DFT results

With r2SCAN+U, we obtain for CrTiAsO₆ (space group P3̄1c) a √⟨u²⟩ per Cartesian component for Cr at 298 K of 0.054 Å, a √⟨u²⟩ per Cartesian component for Ti at 298 K of 0.063 Å, a √⟨u²⟩ per Cartesian component for As at 298 K of 0.053 Å and a √⟨u²⟩ per Cartesian component for O at 298 K of 0.064 Å. Calculations on CuCrSnS4 (space group Imma) with r2SCAN yield a √⟨u²⟩ per Cartesian component for Cu at 298 K of 0.105 Å, a √⟨u²⟩ per Cartesian component for Cr at 298 K of 0.074 Å, a √⟨u²⟩ per Cartesian component for Sn at 298 K of 0.082 Å and a √⟨u²⟩ per Cartesian component for S at 298 K of 0.079 Å. Calculations on scheelite ErCrO₄ with r2SCAN+U yield a √⟨u²⟩ per Cartesian component for Er at 298 K of 0.066 Å, a √⟨u²⟩ per Cartesian component for Cr at 298 K of 0.064 Å and a √⟨u²⟩ per Cartesian component for O at 298 K of 0.082 Å. With r2SCAN, we obtain for hexagonal Gd₂O₂S a √⟨u²⟩ per Cartesian component for Gd at 298 K of 0.063 Å, a √⟨u²⟩ per Cartesian component for O at 298 K of 0.075 Å and a √⟨u²⟩ per Cartesian component for S at 298 K of 0.075 Å. With r2SCAN, we obtain for YO (space group R3̄m) a √⟨u²⟩ per Cartesian component for Y at 298 K of 0.074 Å and a √⟨u²⟩ per Cartesian component for O at 298 K of 0.081 Å. With r2SCAN+rVV10, we obtain for Li₂CaBr₄ (space group C2/m) a √⟨u²⟩ per Cartesian component for Li at 298 K of 0.197 Å, a √⟨u²⟩ per Cartesian component for Ca at 298 K of 0.151 Å and a √⟨u²⟩ per Cartesian component for Br at 298 K of 0.169 Å. Calculations on BiSbS₃ (space group Pnma) with r2SCAN+rVV10 yield a √⟨u²⟩ per Cartesian component for Bi at 298 K of 0.118 Å, a √⟨u²⟩ per Cartesian component for Sb at 298 K of 0.128 Å and a √⟨u²⟩ per Cartesian component for S at 298 K of 0.110 Å. With r2SCAN, we obtain for CaFe₂P₂ (space group I4/mmm) a √⟨u²⟩ per Cartesian component for Ca at 298 K of 0.099 Å, a √⟨u²⟩ per Cartesian component for Fe at 298 K of 0.081 Å and a √⟨u²⟩ per Cartesian component for P at 298 K of 0.086 Å. Calculations on 4H-NbSe₂ (space group P6̄m2) with r2SCAN+rVV10 yield a √⟨u²⟩ per Cartesian component for Nb at 298 K of 0.077 Å and a √⟨u²⟩ per Cartesian component for Se at 298 K of 0.084 Å. With r2SCAN+rVV10, we obtain for Cs₂AgSbCl₆ double perovskite a √⟨u²⟩ per Cartesian component for Cs at 298 K of 0.180 Å, a √⟨u²⟩ per Cartesian component for Ag at 298 K of 0.128 Å, a √⟨u²⟩ per Cartesian component for Sb at 298 K of 0.113 Å and a √⟨u²⟩ per Cartesian component for Cl at 298 K of 0.191 Å. With r2SCAN+rVV10, we obtain for Ba₄SiP₄ (space group P4̄3n) a √⟨u²⟩ per Cartesian component for Ba at 298 K of 0.109 Å, a √⟨u²⟩ per Cartesian component for Si at 298 K of 0.091 Å and a √⟨u²⟩ per Cartesian component for P at 298 K of 0.106 Å. Calculations on Ta₄CN (space group C2/m) with r2SCAN yield a √⟨u²⟩ per Cartesian component for Ta at 298 K of 0.050 Å, a √⟨u²⟩ per Cartesian component for C at 298 K of 0.059 Å and a √⟨u²⟩ per Cartesian component for N at 298 K of 0.060 Å. Calculations on double perovskite Sr₂LuRuO₆ with r2SCAN yield a √⟨u²⟩ per Cartesian component for Sr at 298 K of 0.087 Å, a √⟨u²⟩ per Cartesian component for Lu at 298 K of 0.060 Å, a √⟨u²⟩ per Cartesian component for Ru at 298 K of 0.052 Å and a √⟨u²⟩ per Cartesian component for O at 298 K of 0.088 Å. Calculations on CsCuNpS₃ (space group Cmcm) with r2SCAN+rVV10 yield a √⟨u²⟩ per Cartesian component for Cs at 298 K of 0.131 Å, a √⟨u²⟩ per Cartesian component for Cu at 298 K of 0.111 Å, a √⟨u²⟩ per Cartesian component for Np at 298 K of 0.082 Å and a √⟨u²⟩ per Cartesian component for S at 298 K of 0.096 Å. Calculations on Cs₃Cu₂Br₅ (space group Pnma) with r2SCAN+rVV10 yield a √⟨u²⟩ per Cartesian component for Cs at 298 K of 0.180 Å, a √⟨u²⟩ per Cartesian component for Cu at 298 K of 0.203 Å and a √⟨u²⟩ per Cartesian component for Br at 298 K of 0.183 Å. Calculations on Zn₂SnSiP₄ (space group I4̄) with r2SCAN yield a √⟨u²⟩ per Cartesian component for Zn at 298 K of 0.096 Å, a √⟨u²⟩ per Cartesian component for Sn at 298 K of 0.083 Å, a √⟨u²⟩ per Cartesian component for Si at 298 K of 0.079 Å and a √⟨u²⟩ per Cartesian component for P at 298 K of 0.082 Å. With r2SCAN, we obtain for FeIr₃ (space group Pm3̄m) a √⟨u²⟩ per Cartesian component for Fe at 298 K of 0.064 Å and a √⟨u²⟩ per Cartesian component for Ir at 298 K of 0.056 Å. Calculations on MnVP₂O₇ (space group C2) with r2SCAN+U yield a √⟨u²⟩ per Cartesian component for Mn at 298 K of 0.094 Å, a √⟨u²⟩ per Cartesian component for V at 298 K of 0.074 Å, a √⟨u²⟩ per Cartesian component for P at 298 K of 0.070 Å and a √⟨u²⟩ per Cartesian component for O at 298 K of 0.101 Å. With r2SCAN, we obtain for La₃Os₂O₁₀ (space group C2/m) a √⟨u²⟩ per Cartesian component for La at 298 K of 0.079 Å, a √⟨u²⟩ per Cartesian component for Os at 298 K of 0.059 Å and a √⟨u²⟩ per Cartesian component for O at 298 K of 0.086 Å. With r2SCAN+rVV10, we obtain for pyrite-type CdSe2 (space group Pa-3) a √⟨u²⟩ per Cartesian component for Cd at 298 K of 0.135 Å and a √⟨u²⟩ per Cartesian component for Se at 298 K of 0.107 Å. With r2SCAN, we obtain for BaPb₂BrF₅ (space group P4/nmm) a √⟨u²⟩ per Cartesian component for Ba at 298 K of 0.113 Å, a √⟨u²⟩ per Cartesian component for Pb at 298 K of 0.107 Å, a √⟨u²⟩ per Cartesian component for Br at 298 K of 0.155 Å and a √⟨u²⟩ per Cartesian component for F at 298 K of 0.131 Å. With r2SCAN, we obtain for luzonite-type InGa₃P₄ a √⟨u²⟩ per Cartesian component for In at 298 K of 0.088 Å, a √⟨u²⟩ per Cartesian component for Ga at 298 K of 0.086 Å and a √⟨u²⟩ per Cartesian component for P at 298 K of 0.081 Å. With r2SCAN+U, we obtain for perovskite TbMnO₃ a √⟨u²⟩ per Cartesian component for Tb at 298 K of 0.066 Å, a √⟨u²⟩ per Cartesian component for Mn at 298 K of 0.063 Å and a √⟨u²⟩ per Cartesian component for O at 298 K of 0.075 Å. With r2SCAN, we obtain for Sr₂Cu(PO₄)₂ (space group C2/m) a √⟨u²⟩ per Cartesian component for Sr at 298 K of 0.089 Å, a √⟨u²⟩ per Cartesian component for Cu at 298 K of 0.081 Å, a √⟨u²⟩ per Cartesian component for P at 298 K of 0.078 Å and a √⟨u²⟩ per Cartesian component for O at 298 K of 0.102 Å. With r2SCAN+rVV10, we obtain for CsHoZnSe₃ (space group Cmcm) a √⟨u²⟩ per Cartesian component for Cs at 298 K of 0.146 Å, a √⟨u²⟩ per Cartesian component for Ho at 298 K of 0.099 Å, a √⟨u²⟩ per Cartesian component for Zn at 298 K of 0.115 Å and a √⟨u²⟩ per Cartesian component for Se at 298 K of 0.102 Å. Calculations on BaAgBiSe3 (space group P21/m) with r2SCAN+rVV10 yield a √⟨u²⟩ per Cartesian component for Ag at 298 K of 0.147 Å, a √⟨u²⟩ per Cartesian component for Ba at 298 K of 0.114 Å, a √⟨u²⟩ per Cartesian component for Bi at 298 K of 0.115 Å and a √⟨u²⟩ per Cartesian component for Se at 298 K of 0.111 Å. Calculations on Ca₅CoO₆ (space group C2/m) with r2SCAN+U yield a √⟨u²⟩ per Cartesian component for Ca at 298 K of 0.070 Å, a √⟨u²⟩ per Cartesian component for Co at 298 K of 0.092 Å and a √⟨u²⟩ per Cartesian component for O at 298 K of 0.082 Å. With r2SCAN+rVV10, we obtain for CsRbVS₃ (space group C2/m) a √⟨u²⟩ per Cartesian component for Cs at 298 K of 0.156 Å, a √⟨u²⟩ per Cartesian component for Rb at 298 K of 0.153 Å, a √⟨u²⟩ per Cartesian component for V at 298 K of 0.117 Å and a √⟨u²⟩ per Cartesian component for S at 298 K of 0.149 Å. Calculations on Li₂BeH₄ (space group P2₁/c) with r2SCAN yield a √⟨u²⟩ per Cartesian component for Li at 298 K of 0.170 Å, a √⟨u²⟩ per Cartesian component for Be at 298 K of 0.118 Å and a √⟨u²⟩ per Cartesian component for H at 298 K of 0.183 Å. Calculations on Ba₅In₄Te₄S₇ (space group Imm2) with r2SCAN+rVV10 yield a √⟨u²⟩ per Cartesian component for Ba at 298 K of 0.117 Å, a √⟨u²⟩ per Cartesian component for In at 298 K of 0.117 Å, a √⟨u²⟩ per Cartesian component for Te at 298 K of 0.126 Å and a √⟨u²⟩ per Cartesian component for S at 298 K of 0.119 Å. Calculations on Na₂CdTeS (space group P3m1) with r2SCAN+rVV10 yield a √⟨u²⟩ per Cartesian component for Na at 298 K of 0.155 Å, a √⟨u²⟩ per Cartesian component for Cd at 298 K of 0.132 Å, a √⟨u²⟩ per Cartesian component for Te at 298 K of 0.121 Å and a √⟨u²⟩ per Cartesian component for S at 298 K of 0.123 Å. With r2SCAN+rVV10, we obtain for Sr4SnSe5 (space group I4) a √⟨u²⟩ per Cartesian component for Sr at 298 K of 0.102 Å, a √⟨u²⟩ per Cartesian component for Sn at 298 K of 0.127 Å and a √⟨u²⟩ per Cartesian component for Se at 298 K of 0.104 Å.